Simulation summary

Compound  Space group  System  Functional  Remark  Result
Gd2CrNiSi4  Pmmn  -  DFT-r2SCAN  -  bulk modulus K 112 GPa
magnesium hafnium tantalum nitride MgHfTa2N4  Pmma, orthorhombic  -  DFT-r2SCAN  -  magnetic moment 0.0 μ_B/atom
magnesium scandium tungsten telluride MgSc2WTe6  C2/m, monoclinic  -  r²SCAN+rVV10  the magnetic order is undecided  site magnetic moment (max.) 1.53 μ_B; μ0M 0.08 T
Li-Ag-Bi compound Li2AgBi  Pnma, orthorhombic  (301) surface plane  r²SCAN+D4  -  surface energy per unit area 0.6 J/m^2
hafnium chromium carbide HfCr4C5  P6_3/mmc, hexagonal  -  DFT-r2SCAN  -  ΔHf 0.0 eV atom⁻¹
Cu5FeGa6O13  P-6m2  -  r²SCAN+U  -  atomic volume 11 Å3/atom
copper osmium oxide CuOsO3  C2/m, monoclinic  -  r²SCAN+U  -  shear modulus G 15 GPa; elastic modulus (E) 44 GPa
O5 Sc2 Se1  P-1, triclinic  no spin  r²SCAN+rVV10  -  bulk modulus K 51 GPa
Ir2O3  P21/c  -  DFT-r2SCAN  -  magnetic moment 0.0 μ_B/atom
F2 N1 Nb1  Pna2_1, orthorhombic  -  r²SCAN+rVV10  -  ρ 4.12 g/cm³; formation energy ΔEcp relative to the most competing phases 78 meV/atom; energy of cohesion 5.73 eV atom⁻¹
Co5Ga8  I-43m  -  DFT (LDA)  -  bulk modulus K 178 GPa
Cu1 La5 O7 S5 Ti2  Pmm2, orthorhombic  -  DFT-r2SCAN  -  ΔHf -2.8 eV atom⁻¹
ScNi4Si2  P42/mnm  (201) surface, no spin  DFT-r2SCAN  -  electron work function 4.4 eV
nickel boride NiB8  P-1, triclinic  -  DFT-r2SCAN  -  magnetic moment 0.0 μ_B/atom
silver bismuth tantalum sulfide AgBi2TaS6  P2_1, monoclinic  -  r²SCAN+rVV10  -  ΔHf -0.6 eV atom⁻¹
yttrium palladium ruthenium oxide YPdRuO5  Pnnm, orthorhombic  -  DFT-r2SCAN  -  ΔHf -1.8 eV atom⁻¹
barium chromium niobium oxide BaCrNb4O8  P4/m, tetragonal  -  DFT-r2SCAN  -  magnetic moment 0.0 μ_B/atom
Fe2Rh3Be4Si  P4/mmm  double counting: fixed, bands: pbesol, kelvin: 600  PBEsol+DMFT at 600 K with a fixed double counting  -  magnetic-ion character at the poorer band edge in DMFT, set to 0 if gapless or if a wide band determines the gap 0.00 %
Li2SnV2O6  Pnma  -  r²SCAN+U  -  bulk modulus K 123 GPa
yttrium copper magnesium sulfide Y2Cu2MgS5  C2/m, monoclinic  -  r²SCAN+rVV10  -  ρ 4.44 g/cm³; formation energy ΔEcp relative to the most competing phases 42 meV/atom; energy of cohesion 5.01 eV atom⁻¹
lanthanum aluminum tungsten nitride La2AlWN5  P4/nmm, tetragonal  -  DFT-r2SCAN  -  magnetic moment 0.0 μ_B/atom
rubidium copper sulfide Rb2CuS2  Immm, orthorhombic  -  r²SCAN+rVV10  -  ΔHf -0.9 eV atom⁻¹
BiMnSiO5  C2/c  -  DFT-r2SCAN  -  maximum altermagnetic spin splitting 0.33 eV; mean altermagnetic spin-splitting energy ⟨ΔE⟩ 0.065 eV; E(lowest non-altermagnetic order) − E(lowest altermagnetic order) 0.5 meV per magnetic atom
C5H5N3S3  C2/c  (11-1) surface  r²SCAN+rVV10  -  surface energy per unit area 0.2 J/m^2